reaction Ir(CH2CHCHCH2)(Cp)* → Ir(cyclo[CCHCHCHCH])(CH2CHCHCH2)* + H* on Ir(211) precovered with 1.6 (Cp) per nm², simulation cell of 1.82 nm² in the surface plane by r²SCAN+rVV10//rev-vdW-DF2 (remark: the same calculation in rev-vdW-DF2 missed its lab check on clean surfaces' barriers; the barrier may be too high, as the path starts above the reactants' lowest state) => E_a from the adsorbed reactant 0.64 eV, E_TS − E(gas-phase reactant) -3.67 eV, TS energy shift, covered minus clean surface, gas-referenced 1.14 eV
reaction Hf(MeCp)(NH3)* → Hf(NH3)* + (MeCp)* on Hf/N-terminated HfN(100) by optB88-vdW//rev-vdW-DF2 (remark: the same calculation in rev-vdW-DF2 missed its lab check; the saddle has no imaginary mode on a rigid slab; DFT didn't follow the whole path) => E_a from the adsorbed reactant 1.14 eV
HCO(ads) → CO(ads) + H(ads) on Al/Cu-terminated η2-CuAl(001) in the b < c < a axis setting by rev-vdW-DF2 (remark: this method missed its lab check) => E_a from the adsorbed reactant 0.85 eV
the reaction NiCp(NO)* → Ni(NO)* + (Cp)* on Ni-terminated δ-Ni2Si(100) (axes b < a < c) precovered with 3.8 Cl per nm², 1.05 nm² cell by r²SCAN+rVV10//rev-vdW-DF2 (remark: the same calculation in rev-vdW-DF2 missed its lab check on clean surfaces' barriers; the layer rearranges into a higher form than its reference, and a lower one may exist; an adsorbate's ring lies on the surface, and has nearly left its metal; the barrier may be too high, as the path starts above the reactants' lowest state) => E_a from the adsorbed reactant 1.37 eV
the reaction MoF6* → MoF5* + F* on Si-terminated tetragonal MoSi2(112) precovered with 7.3 F per nm², 1.24 nm² cell by r²SCAN+rVV10//rev-vdW-DF2 (remark: the same calculation in rev-vdW-DF2 missed its lab check on clean surfaces' barriers; the surface itself rearranges; the layer rearranges into a higher form than its reference, and a lower one may exist; may include a further rebuilding of the surface; the saddle is mainly another motion than the bond's breaking) => E_a from the adsorbed reactant 0.18 eV
the reaction Al(N(CH3)2)2(Me-amd)* → Al(N(CH3)2)(Me-amd)* + N(CH3)2* on Al-terminated Ni2Al3(10-11), Me-amd: N,N'-dimethylacetamidinate by r²SCAN+rVV10//rev-vdW-DF2 (remark: the same calculation in rev-vdW-DF2 missed its lab check; the barrier may be far too high, as the path may not begin at the reactant's lowest pose) => E_a from the adsorbed reactant 0.92 eV, E_TS − E(gas-phase reactant) -2.50 eV
reaction Ti(N(CH3)2)Cl2* → TiCl2* + N(CH3)2* on Si-terminated C49-TiSi2(021) (axes a < c < b) by rev-vdW-DF2 (remark: this method missed its lab check) => E_a from the adsorbed reactant 0.14 eV
elementary step SiH2Cl2* → SiH2Cl* + Cl* on Mo3Si(110) (Si termination) with N(CH3)2 pre-adsorbed at 3.7 per nm², simulation cell of 1.35 nm² in the surface plane by r²SCAN+rVV10//rev-vdW-DF2 (remark: the same calculation in rev-vdW-DF2 missed its lab check on clean surfaces' barriers; the layer rearranges into a higher form than its reference, and a lower one may exist; the search may have missed a lower arrangement of the layer) => E_a from the adsorbed reactant 0.40 eV, reverse E_a relative to isolated adsorbed products 0.23 eV, E_TS − E(gas-phase reactant) -1.04 eV, TS energy shift, covered minus clean surface, gas-referenced 0.31 eV
loss of CO from adsorbed Ni(CO)4, giving Ni(CO)3* and CO*, on Si-terminated NiSi2(111) already carrying 5.2 CH3 per nm², simulation cell of 1.15 nm² in the surface plane by r²SCAN+rVV10//rev-vdW-DF2 (remark: the same calculation in rev-vdW-DF2 missed its lab check on clean surfaces' barriers) => E_a from the adsorbed reactant 0.37 eV
the reaction CH3N* → CH3* + N* on Al/Cu-terminated θ-CuAl2(101) by optB88-vdW//rev-vdW-DF2 (remark: the same calculation in rev-vdW-DF2 missed its lab check) => E_a from the adsorbed reactant 1.88 eV
reaction Ni(dmap)2* → Ni(CH3N(CH3)CH2C(CH3)O)(dmap)* + H* on Al/Ni-terminated NiAl(110) precovered with 2.4 CH3 per nm², 1.64 nm² cell, dmap: 1-dimethylamino-2-propoxide by r²SCAN+rVV10//rev-vdW-DF2 (remark: the same calculation in rev-vdW-DF2 missed its lab check on clean surfaces' barriers) => E_a from the adsorbed reactant 1.26 eV, TS energy shift, covered minus clean surface, gas-referenced 0.04 eV
decomposition of surface-bound (CH3)3CNH2 to surface-bound CH3C(CH2)(CH3)NH2 and H on Ru(0001) with 2.0 coadsorbed CH2CHCHCH2 per nm², simulation cell of 1.02 nm² in the surface plane by rev-vdW-DF2 (remark: this method missed its lab check on clean surfaces' barriers) => E_a from the adsorbed reactant 0.76 eV, TS energy shift, covered minus clean surface, gas-referenced 0.56 eV
decomposition of surface-bound RhH(PF3)4 to surface-bound Rh(PF3)4 and H on Rh(111) with 1.9 coadsorbed PF3 per nm², simulation cell of 1.57 nm² in the surface plane by optB88-vdW//rev-vdW-DF2 (remark: the same calculation in rev-vdW-DF2 missed its lab check on clean surfaces' barriers) => E_a from the adsorbed reactant 0.12 eV, E_TS − E(gas-phase reactant) -1.92 eV
the reaction CH3F* → CH3* + F* on Pt(111) by r²SCAN+rVV10//rev-vdW-DF2 (remark: the same calculation in rev-vdW-DF2 missed its lab check) => E_a from the adsorbed reactant 1.77 eV, E_TS − E(gas-phase reactant) 1.45 eV
decomposition of adsorbed Mo(cyclo[CCHCHCHCH]) to an adsorbed molybdenum atom and adsorbed cyclo[CCHCHCHCH] on the silicon-terminated (110) surface of Mo5Si3 by RPBE//rev-vdW-DF2 (remark: a much lower path may exist; DFT didn't follow the whole path) => E_a from the adsorbed reactant 2.74 eV
CH3N(CH)NH2(a) → CH3NCH(a) + NH2(a) on the tungsten (110) surface by rev-vdW-DF2 (remark: this method missed its lab check) => E_a from the adsorbed reactant 0.28 eV
the reaction SiH2Cl2* → SiH2Cl* + Cl* on Co/Si-terminated CoSi(100) precovered with 3.4 CO per nm², 1.17 nm² cell by RPBE//rev-vdW-DF2 (remark: the barrier may be too high, as the path starts above the reactants' lowest state) => E_a from the adsorbed reactant 0.75 eV, reverse E_a relative to isolated adsorbed products 0.85 eV, E_TS − E(gas-phase reactant) 0.05 eV
Al(C2H5)3* → Al(C2H5)2* + C2H5* on the (111) face of Al3Sc, Al/Sc-terminated, with 2.5 acac nm⁻² preadsorbed, 2.03 nm² cell, acac: acetylacetonate by RPBE//rev-vdW-DF2 (remark: the layer rearranges into a higher form than its reference, and a lower one may exist; the reactant is unbound in this method, so this means little) => E_a from the adsorbed reactant 1.03 eV
reaction CH3CH2OH* → CH3CHOH* + H* on Mo(110) with 1.1 toluene per nm² preadsorbed, simulation cell of 1.75 nm² in the surface plane by optB88-vdW//rev-vdW-DF2 (remark: the same calculation in rev-vdW-DF2 missed its lab check on clean surfaces' barriers) => E_a from the adsorbed reactant 0.76 eV, reverse E_a relative to isolated adsorbed products 1.17 eV
the reaction TiI2* → TiI* + I* on Si/Ti-terminated Ti5Si3(0001) by optB88-vdW//rev-vdW-DF2 (remark: the same calculation in rev-vdW-DF2 missed its lab check) => E_a from the adsorbed reactant 0.05 eV
reaction HfCp2Cl* → HfCpCl* + (Cp)* on Si-terminated HfSi(210) (axes b < c < a) by r²SCAN+rVV10//rev-vdW-DF2 (remark: the same calculation in rev-vdW-DF2 missed its lab check) => E_a from the adsorbed reactant 0.37 eV
surface step CpAlH2(a) → AlH2(a) + Cp(a) on a RuAl(110) slab terminated by both Al and Ru by r²SCAN+rVV10//rev-vdW-DF2 (remark: the same calculation in rev-vdW-DF2 missed its lab check; an adsorbate's ring lies on the surface, and has nearly left its metal; only an estimate, as no saddle converged; the slab's lower magnetic state isn't used; further bonds break past the saddle) => E_a from the adsorbed reactant 0.81 eV
the reaction Ni(tmeda)* → Ni* + tmeda* on Ni/Si-terminated NiSi(010) (axes b < a < c), tmeda: tetramethylethylenediamine by RPBE//rev-vdW-DF2 => E_a from the adsorbed reactant 0.43 eV
surface reaction WOCl4* → WCl4* + O* on silicon-terminated tetragonal WSi2(112) precovered with 4.8 CH3/nm², simulation cell of 1.24 nm² in the surface plane by RPBE//rev-vdW-DF2 (remark: includes a transfer of charge that depends on the cell, and is probably overstated) => E_a from the adsorbed reactant 2.35 eV
dissociation of SiH3N(C(CH3)(NCH(CH3)2))(CH(CH3)2)* into SiH2N(C(CH3)(NCH(CH3)2))(CH(CH3)2)* and H* on the Co(0001) surface by RPBE//rev-vdW-DF2 (remark: a lower, chelated state may have been missed; the path may rise further; it probably has a faster way to split; only an estimate, as no saddle converged; further bonds break past the saddle; the reactant is unbound in this method, so this means little) => E_a from the adsorbed reactant 0.60 eV
reaction Zr(CH3O)(MeCp)2(CH3)* → Zr(cyclo[C(CH3)CHCCHCH])(CH3O)(MeCp)(CH3)* + H* on Al-terminated D023-ZrAl3(110) by RPBE//rev-vdW-DF2 (remark: the reactant is unbound in this method, so this means little) => E_a from the adsorbed reactant 1.08 eV
elementary step SiH2I2* → SiH2I* + I* on NbSi2(10-12) (Si termination) with N(CH3)2 pre-adsorbed at 3.9 per nm², simulation cell of 1.53 nm² in the surface plane by r²SCAN+rVV10//rev-vdW-DF2 (remark: the same calculation in rev-vdW-DF2 missed its lab check on clean surfaces' barriers; an adsorbed state may be short-lived; it may split as it lands; the layer rearranges into a higher form than its reference, and a lower one may exist; only an estimate, as no saddle converged) => E_a from the adsorbed reactant 0.70 eV
CH3C(CH2)CH3* dissociation to CH3C(CH)CH3* + H* at the (111) surface of nickel by rev-vdW-DF2 (remark: this method missed its lab check) => E_a from the adsorbed reactant 0.58 eV, E_TS − E(gas-phase reactant) -0.53 eV